| formula | space group | functional | remark | result | lab value |
|---|---|---|---|---|---|
| Cu3CdHfO6 | R3m, #160 | r2SCAN | - | density 6.742 g/cm³; mean distance to the nearest neighbour 1.935 Å; lattice constant a 3.433 Å; lattice constant c 41.82 Å; mean distance from the Cu site to its first shell of neighbours 2.009 Å | - |
| ZrICl | P-1, #2 | HSE06+D3 | - | density 5.047 g/cm³; mean distance to the nearest neighbour 2.710 Å; lattice constant a 6.967 Å; lattice constant b 7.370 Å; lattice constant c 7.853 Å | - |
| AgMn2GaTe4 | I-42m | PBEsol | not the ground state | density 5.549 g/cm³; mean distance to the nearest neighbour 2.665 Å; lattice constant a 6.257 Å; lattice constant c 12.20 Å; mean distance from the Mn site to its 4 nearest neighbours 2.679 Å | - |
| cuprous oxide | Fm-3m, #225 | r2SCAN | - | density 7.199 g/cm³; mean distance to the nearest neighbour 2.205 Å; lattice constant a 5.092 Å; mean distance from the Cu site to its 4 nearest neighbours 2.205 Å | Cu2O (Cu2O type, Pn-3m): density = 6.1 g/cm³ (293 K, X-ray density) |
| MnNiSn | P63/mmc, #194 | PBEsol | - | density 8.947 g/cm³; mean distance to the nearest neighbour 2.552 Å; lattice constant a 4.312 Å; lattice constant c 5.356 Å; mean distance from the Sn site to its 11 nearest neighbours 2.708 Å | - |
| C7H4BrNSe | P21 | HSE06+D3 | - | density 2.283 g/cm³; mean distance to the nearest neighbour 1.265 Å; lattice constant a 4.100 Å; lattice constant b 9.667 Å; lattice constant c 9.682 Å; β of the conventional cell 98.31 ° | - |
| MgSc2Rh | P4/mmm, #123 | r2SCAN | - | density 4.512 g/cm³; mean distance to the nearest neighbour 2.885 Å; lattice constant a 3.265 Å; lattice constant c 7.493 Å; mean distance from the Rh site to its 8 nearest neighbours 2.788 Å | - |
| Fe5Co2Sn | I4/mmm, #139 | r2SCAN | - | density 8.417 g/cm³; mean distance to the nearest neighbour 2.505 Å; lattice constant a 4.024 Å; lattice constant c 12.57 Å; mean distance from the Fe site to its 12 nearest neighbours 2.664 Å | - |